Computed values

r2SCAN ΔSCF on r2SCAN+rVV10 geometries predicts that a surface Cu atom (bonded to 9 Cu, and to F of the adsorbate; level with the adsorbate-free surface's top heavy atom; one of 7 alike) beside reacted BrF3 (split into Br (on Cu) and 3 × F (on Cu)) on Cu(111) (clean surface) (adsorbed at an areal density of 1.14/nm²) (remark: its lab check passed, but had no case like this; other products may be lower) has a core-level Cu 2p3/2 binding energy (from the Fermi level, calibrated to one measured line) of 932.38 eV, a core-level Cu 2p3/2 binding-energy shift (relative to the substrate's own line) of -0.42 eV, an initial-state part of the Cu 2p3/2 shift (relative to the substrate's own line) of -0.53 eV and a final-state (screening) part of the Cu 2p3/2 shift (relative to the substrate's own line) of 0.11 eV.